## HfZrO4 (hafnium zirconate) (Cmmm), cadmium on the zirconium site
r²SCAN results
remark: this charge state isn't settled
Bader charge of the Cd atom (defect charge +1): 1.37 e
Bader charge of the Cd atom (defect charge -1): 1.45 e
Bader charge of the Cd atom (defect charge -2): 1.37 e